Simulation summary

A scandium–vacancy defect pair (Sc_Si–V_C) in 4H-SiC (4H polytype, charge -2, spin 1/2, on the hexagonal site of C and the quasi-cubic site of Si, about Cs symmetry, nucleus: Si with 4 C at 1.88 to 1.89 Å, 5.15 Å from the atom with the most spin, mean of 2 alike) was studied in HSE06 (remark: the isotropic part lacks core polarization), where its ²⁹Si principal hyperfine coupling constant (smallest in magnitude) equals -29.5 MHz, its intermediate-magnitude principal value of the ²⁹Si hyperfine tensor equals -30.3 MHz and its silicon-29 hyperfine interaction along the principal axis of strongest coupling equals -40.0 MHz.
A tin–chromium defect pair (Sn_Si–Cr_i) in Si (charge +1, spin 5/2, about C2v symmetry, nucleus: Si with 4 Si at 2.33 to 2.35 Å, 4.8 Å from the atom with the most spin, mean of 2 alike) was studied in HSE06 (remark: the isotropic part lacks core polarization), where its ²⁹Si principal hyperfine coupling constant (smallest in magnitude) equals -2.91 MHz, its intermediate-magnitude principal value of the ²⁹Si hyperfine tensor equals -2.92 MHz and its silicon-29 hyperfine interaction along the principal axis of strongest coupling equals -3.38 MHz.